Within GGA-PBEsol, Ba2CrO3F (P4/nmm) is found to have a calculated max. energy gap near EF of 0.435 eV and a calculated energy gap between occupied and unoccupied states of 0.435 eV.